With r2SCAN, we obtain for EuF18K2Nb6 (R-3) a magnetic moment on the europium atom of 6.62 Bohr magnetons.